- HfMoN₂ (P-6): AM05 electronic density of states near the Fermi level (within about 0.4 eV) 0.202 states/eV per atom
- pyrite-type PtBi₂ (Pa-3): GGA-PBE electronic density of states near the Fermi level (within about 0.4 eV) 0.363 states/eV per atom
- Ti₆VC₂N₅ (R3m), (0001) biaxial strain, ε = +0.5%: GGA-PBEsol electronic density of states near the Fermi level (within about 0.4 eV) 0.392 states/eV per atom, strain energy 0.825 meV atom⁻¹, average in-plane stress (σ_xx + σ_yy)/2 (tensile > 0) 2.938 GPa
- Ag₅Cu₂Al₅ (P3m1), +4.5% shear deformation between [1-100] and [11-20]: rev-vdW-DF2 electronic density of states near the Fermi level (within about 0.4 eV) 0.327 states/eV per atom, shear stress 0.523 GPa
- Au₃In₅Sn₃Sb (Amm2): GGA-PBE electronic density of states near the Fermi level (within about 0.4 eV) 0.425 states/eV per atom
- SnSSe (P3m1): LDA electronic density of states near the Fermi level (within about 0.4 eV) 0.418 states/eV per atom
- RhCoCuNi (Pmm2), Pmm2 order with 50% unlike pairs: GGA-PBE electronic density of states near the Fermi level (within about 0.4 eV) 1.288 states/eV per atom, near-E_F spin polarization -52.02 %, highest spin moment of any atom 1.897 μB
- Zr₃Al₃C₅ (P6₃/mmc): GGA-PBE electronic density of states near the Fermi level (within about 0.4 eV) 0.094 states/eV per atom